Computed values

Compound & System & Functional & Remark & Result \\
\hline
(101) surface of α-cristobalite SiO$_2$ with 4.9 Q³ silanols/nm² & band of the O-H stretch of hydrogen-bonded OH bonded to Hf and Si (one mode per cell) at the reacting site after the step Ge-O-H* + HfCl4 → Ge-O-HfCl3* + HCl (earlier: GeCl4 binds at O-H and loses Cl as HCl, then H2O replaces the grafted group's Cl with OH, releasing HCl (three times)), lateral cell size 1.6 nm² & rev-vdW-DF2 & such values missed their lab check in r2SCAN+rVV10; the product may have lower forms & harmonic vibrational wavenumber ν̃ 3163 cm⁻¹ \\
β-Si3N4(0001) with 6.0 NH2 and 6.0 NH per nm² & band of the rock of NH2 bonded to Si (2 modes per cell) at the reacting site before the step N-HfCl(NH2)2* + NH3 → N-Hf(NH2)3* + HCl (earlier: HfCl4 binds at N-H and loses Cl as HCl, then NH3 replaces the grafted group's Cl with NH2, releasing HCl (twice)), 1.5 nm² cell & DFT-PBEsol & such values missed their lab check in r2SCAN+rVV10 & intensity-weighted average harmonic wavenumber 898 cm⁻¹ \\